Computed values

Compound & Symmetry & Case & Method & Remark & Work function φ [eV] \\
\hline
TiTaWAl & - & slab model of the (110) surface, about 12 Å thick & WC & - & 4.57 \\
(100) EuPdGe$_3$ surface & I4mm & 6.6 Å film & hybrid DFT (HSE06) & - & 4.05 \\
(100) ZrNiCuSi$_2$ surface & I-4m2 & 3.7 Å film & DFT (LDA) & - & 4.22 \\
(100) CaAuInGa surface & C2/m & 5.2 Å film & BEEF-vdW & - & 3.43 \\
(100) ordered Hf$_{0.5}$Ti$_{0.5}$TaGe surface & I4mm & 5.7 Å film & DFT-PBEsol & - & 4.14 \\
(11-20) MnFePdNi surface & P3m1 & 3.8 Å film & DFT-PBEsol & - & 4.38 \\
La2Rh2In & P4/mbm & (100) surface, 11.4 Å film & hybrid DFT (HSE06) & - & 2.46 \\
(110) Ba$_8$Mg surface & I4/mmm & 10.1 Å film & BEEF-vdW & - & 2.64 \\
Zr2NbPd & P4/mmm & (110) surface, 9.5 Å film & r2SCAN+SOC & - & 3.99 \\
(10-11) Au$_3$Al$_2$ surface & R-3m & 10.5 Å film & DFT (r2SCAN) & - & 4.58 \\
(110) La$_2$Ni$_3$Si$_2$ surface & C2/m & 10.4 Å film & SCAN+rVV10 & - & 3.02 \\
(010) La$_3$Pd$_2$Au$_3$ surface & Cmcm & 10.5 Å film & hybrid DFT (HSE06) & - & 2.79 \\
Hf2PdNi3Al2 & P3m1 & (11-20) surface, 10.2 Å film & hybrid DFT (HSE06) & - & 4.34 \\
(11-20) Au$_3$In$_3$Sb surface & R-3 & 8.3 Å film & DFT (r2SCAN) & - & 4.25 \\
(010) ordered Ta$_{0.5}$Nb$_{0.5}$Mo surface & Cmm2 & 4.6 Å film & HSE12 & - & 4.61 \\
Fe$_2$NiTe$_2$ & Ibam & 2D sheet, 2 layers & HSE06+D3(BJ) & - & 4.43 \\
(110) Ti$_3$IrO surface & Cmcm & 8.6 Å film & r2SCAN+rVV10 & doubtful: the cells may differ in a second way, such as a distortion that only some of them made, so their differences needn't come from the stated change & 3.21 \\
VP$_4$ & - & slab model of the (001) surface, about 8 Å thick & DFT (LDA) & - & 5.27 \\
(110) Ta$_3$Mn surface & P4/mmm & 4.4 Å film & DFT-PBEsol & - & 4.58 \\
PtAg$_3$ & - & slab model of the (11-20) surface, about 8 Å thick ({110} on the underlying cubic axes) & DFT-PBEsol & - & 4.43 \\
(010) Ti$_2$ZnGe$_3$ surface & Amm2 & 7.3 Å film & DFT-PBEsol & doubtful: the cells may differ in a second way, such as a distortion that only some of them made, so their differences needn't come from the stated change & 4.17 \\
(101) CaLa$_4$Au$_5$ surface & P4/mmm & 10.8 Å film & DFT-PBEsol & - & 3.37 \\
(010) Ir$_6$Zn$_5$Ge surface & Cmmm & 19.1 Å film & DFT (r2SCAN) & - & 4.95 \\
(001) LaYGe$_3$ surface & Cmcm & 4.0 Å film & hybrid DFT (HSE06) & - & 3.95 \\
(110) Ta$_4$NbW surface & P4/mmm & 9.2 Å film & hybrid DFT (HSE06) & - & 4.90 \\
(101) ordered Hf$_{0.5}$Ti$_{1.5}$Mn surface & P4/mmm & 5.7 Å film & DFT-PBEsol & doubtful & 3.92 \\
(10-10) MgYNi$_2$Si$_2$ surface & P-3m1 & 17.4 Å film & vdW-DF-cx & - & 4.45 \\
(100) ε-Ag$_3$Sn surface & Pmmn & 4.8 Å film & DFT-PBEsol & doubtful & 4.50 \\
(110) CrNiN$_2$ surface & I-42d & 7.6 Å film & DFT (r2SCAN) & doubtful & 5.25 \\
(110) Rh$_5$Cu surface & C2/m & 13.6 Å film & AM05 & - & 4.43 \\
(110) SrPtIn$_4$ surface & Cmcm & 13.2 Å film & DFT (r2SCAN) & - & 3.53 \\
TaMo$_3$S$_4$Se$_4$ & - & 2D sheet & MS-PBEl & doubtful & 5.42 \\